Calculated properties

rhombohedral germanium monotelluride, substitutional Cr impurity at the Ge site, 12.5% Cr doping
functional: AM05
total magnetization of the cell: 4 Bohr magnetons
maximum site-projected spin moment: 3.815 Bohr magnetons

(110) ZnCoRhTa surface (F-43m, #216), film thickness 8.5 Å
functional: PET-OMat-S (machine-learned potential)
surface energy γ: 1.91 J/m²

PdNa2H4 (I4/mmm, #139)
functional: HSE06 hybrid DFT
computed max. energy gap near E_F: 3.475 eV
computed HOMO-LUMO energy gap ΔE_HL: 3.475 eV

AgPd12Hf3 (P4/mmm, #123)
functional: r2SCAN meta-GGA
lattice constant a: 3.975 Å
lattice parameter c: 15.94 Å

Sn3GeC4 (Cm)
functional: DFT (PBEsol)
formation energy per atom: 0.84 eV per atom

Sc8CuC4 (P-1), Hf substituting for Sc (site 1 of 2), 1 in 16
functional: GAM
electronic DOS in a window of about ±0.4 eV centered on the Fermi energy: 0.834 states/eV per atom

Co2Ir3 (R-3m, #166)
functional: DFT-LDA
electronic DOS in a window of about ±0.2 eV centered on the Fermi energy: 1.284 states/eV per atom
spin polarisation of the electronic states near the Fermi level: -11.74 %
maximum site-projected spin moment: 1.359 Bohr magnetons

tantalum tetratelluride (Cccm, #66), substitutional Co impurity at the Ta site, substituted fraction x = 1/8
functional: DFT-LDA
remark: doubtful: it includes the strain energy of another functional's geometry
substitution energy E_sub: 2.13 eV